Calculated properties

Cu3Sr2O4Br2 (space group I4/mmm), (1 1 2) surface, Cu2O2-terminated, with Sr beneath, from the bulk band edges | DFT (r2SCAN) | electron affinity (EA): 4.35 eV
InVTi2 (space group P4/mmm), (1 0 0) surface, terminated by half a layer of Ti, with VIn beneath | DFT (r2SCAN) | shift of the outer Ti atoms toward the vacuum, relative to the slab midplane: -0.23 Å
In3YS6 (space group P21/m), indium on the yttrium site | DD-RSH-CAM | (2+/0) defect level above the top of the valence band: 0.91 eV | (2+/0) defect level below the bottom of the conduction band: 1.25 eV | (0/−) defect level above the top of the valence band: 1.57 eV | (0/−) defect level below the bottom of the conduction band: 0.59 eV | (−/2−) defect level above the top of the valence band: 1.77 eV | (−/2−) defect level below the bottom of the conduction band: 0.39 eV
TbSF (space group P4/nmm), interstitial Tb | r²SCAN with HSE06 band edges (remark: further charges may be stable; 4f levels left out) | (3+/2+) defect level above the top of the valence band: 1.96 eV | (3+/2+) defect level below the bottom of the conduction band: 0.21 eV | (2+/+) defect level above the top of the valence band: 2.08 eV | (2+/+) defect level below the bottom of the conduction band: 0.09 eV | (+/0) defect level above the top of the valence band: 2.15 eV | (+/0) defect level below the bottom of the conduction band: 0.02 eV
15R-zinc monosulfide, electron trapped by its own lattice distortion | DFT (r2SCAN) (remark: no self-trapped carrier was found) | trapping energy: 0.00 eV
Ca5SrS6 (space group C2/m), lithium substitutional on strontium, growth conditions giving the lowest defect formation energy | r²SCAN with HSE06 band edges | midgap formation energy: 0.14 eV
Ho2CuS2O14Te2 (space group P-1), (0 0 1) surface, Ho-terminated, with O beneath | DFT (r2SCAN) (remark: 4f moments left out) | sphere-integrated magnetic moment of the topmost copper atoms: 0.68 μ_B
Ga2GeTe (space group I-42d), gallium vacancy | r²SCAN+rVV10 with HSE06 band edges (remark: further charges may be stable) | (+/−) defect level above the top of the valence band: 0.02 eV | (+/−) defect level below the bottom of the conduction band: 1.11 eV | (−/2−) defect level above the top of the valence band: 0.61 eV | (−/2−) defect level below the bottom of the conduction band: 0.52 eV | (2−/3−) defect level above the top of the valence band: 0.89 eV | (2−/3−) defect level below the bottom of the conduction band: 0.24 eV
GaSr2SiP (space group P21/m), boron substitutional on silicon, growth conditions giving the lowest defect formation energy | r²SCAN+rVV10 with HSE06 band edges | E_f(q = +1, E_F = E_VBM): 2.65 eV | E_f(q = 0, E_F = E_VBM): 2.49 eV | E_f(q = -1, E_F = E_VBM): 2.82 eV
Cd5TeS4 (space group I-4m2), neutral Cd vacancy, site 4e at 0 0 0.19, Cd-rich | r²SCAN+rVV10 | change in net magnetisation: 0.0 μ_B
IrRu7O16 (space group Immm), dilute solid solution of copper | DFT (r2SCAN) (remark: it replaces Ru; with a chemical potential of -1.38 eV for the replaced atom) | solution enthalpy referenced to the pure solute element: 0.28 eV
Y6P5Se (space group C2/m), (1 0 -1) surface, Y6P5Se-terminated, with Y6P5Se beneath | DFT (r2SCAN) | surface energy: 0.79 J/m2
ZrSiO4 (space group I41/amd), Al on Si's site next to Al on Si's site | hybrid DFT (HSE06) | total magnetization for charge state q = 0: 0 μ_B | total magnetization for charge state q = -2: 0 μ_B
Ag2Cu2O3 (space group I41/amd), (112) surface, ending in half a plane of AgCuO2 over AgCuO | DFT (r2SCAN) | sphere-integrated magnetic moment of the topmost copper atoms: 0.49 μ_B
3R-molybdenum(IV) selenide (space group R3m), iron substitutional on molybdenum | r²SCAN+rVV10 with HSE06 band edges | zero-phonon line for electron capture in charge state 0: 0.78 eV | reorganisation energy λ for electron capture by a centre of charge 0: 0.09 eV | mean energy of the phonons coupled to electron capture by a center of charge 0: 20 meV | lower limit of the Huang-Rhys parameter for electron capture at q = 0: 4.4 | classical ΔE_b for nonradiative electron capture at charge 0: 1.36 eV | luminescence peak if a centre of charge 0 captures an electron radiatively: 0.69 eV
Zr5C4O (space group R-3m), (10-110) surface, ending in Zr5C4O over Zr5C4O | DFT (r2SCAN) | scalar surface stress ½ Tr f (positive if tensile): 2.4 N/m
Mg3Si6P8 (space group P4332), C on P's site, site 8c at 0.35 0.35 0.35 | r²SCAN with HSE06 band edges | (+/0) defect level above the top of the valence band: 0.67 eV | (+/0) defect level below the bottom of the conduction band: 2.02 eV | (0/−) defect level above the top of the valence band: 0.69 eV | (0/−) defect level below the bottom of the conduction band: 2.00 eV
Cd2Mg2TeSe3 (space group C2), nickel substitutional on magnesium | hybrid DFT (HSE06) | (0/−) defect level above the top of the valence band: 2.03 eV | (0/−) defect level below the bottom of the conduction band: 0.35 eV
HfZrO4 (space group Pc), La on Hf's site next to La on Zr's site, an ordered alloy | hybrid DFT (HSE06) (remark: the host may rearrange around La_Hf–La_Zr(+2); the host may rearrange around La_Hf(+1); the host may rearrange around La_Zr(+1)) | association energy (La_Hf[+] + La_Zr[+] -> (La_Hf-La_Zr)[2+], isolated defects minus complex): 0.83 eV
Cr2GaKO8 (space group C2/m), (1 0 0) surface, O-terminated, with O and Cr beneath | DFT (r2SCAN) | energy of occupied surface states above the valence band maximum: 0.54 eV | scalar surface stress ½ Tr f (positive if tensile): 0.5 N/m
WBi6O12 (space group R-3), tin substitutional on bismuth | r²SCAN+rVV10 with HSE06 band edges | (+/−) defect level above the top of the valence band: 2.14 eV | (+/−) defect level below the bottom of the conduction band: 1.19 eV
Mo8O23 (space group P2/c), (001) surface, ending in half a plane of O over MoO, half a plane of O and 2 O, from the bulk band edges | hybrid DFT (HSE06) | electron affinity (EA): 6.19 eV
antifluorite Na2Se (space group Fm-3m), Br on Se's site | hybrid DFT (HSE06) | (+/0) defect level above the top of the valence band: 2.96 eV | (+/0) defect level below the bottom of the conduction band: 0.09 eV
MnCa3Cl8 (space group R-3m) | r²SCAN+U+rVV10 | nearest-neighbour bond length d(Mn–Cl): 2.58 Å | nearest-neighbour bond length d(Ca–Cl): 2.70 Å
Sr2YTaO6 (space group P21/c), Y on Sr's site | r²SCAN with HSE06 band edges (remark: further charges may be stable) | emission bandwidth at room temperature for hole capture by a center of charge 0: 0.68 eV
TaMgLaSrO6 (space group Pc), nitrogen substitutional on oxygen, 2a (0.5, 0.03, 0.71), allowed μ_i giving the lowest defect ΔH_f | r²SCAN with HSE06 band edges (remark: further charges may be stable) | midgap formation energy: 1.34 eV
ScBa2SbO6 (space group Fm-3m), silicon substitutional on antimony | r²SCAN with HSE06 band edges (remark: further charges may be stable) | N_unpaired (q = 0): 1 | N_unpaired (q = -1): 0.00
Sn3Ba2O8 (space group C2/m), (1 0 0) surface, Ba-terminated, with O beneath, from the bulk band edges | hybrid DFT (HSE06) | ionization potential (IP): 3.93 eV
BiGaO3 (space group Pcca) | DFT (r2SCAN) | average volume per atom: 13.9 A^3/atom
Co2EuAs2 (space group I4/mmm), dilute solid solution of manganese | DFT (r2SCAN) (remark: it replaces Co) | E_sol at the solubility limit: 0.66 eV | ΔV on adding the solute: 4.4 Å³ per solute atom | impurity moment μ_imp: -3.3 μ_B
PdMg8 (space group I4/mmm), (1 1 0) surface, terminated by 2 Mg, with Mg beneath | DFT (r2SCAN) | E_vac − E_F: 3.85 eV
CsTmZnTe3 (space group Cmcm), V on Zn's site | hybrid DFT (HSE06) (remark: 4f levels left out) | (+/0) defect level above the top of the valence band: 0.48 eV | (+/0) defect level below the bottom of the conduction band: 1.61 eV | (0/−) defect level above the top of the valence band: 1.65 eV | (0/−) defect level below the bottom of the conduction band: 0.44 eV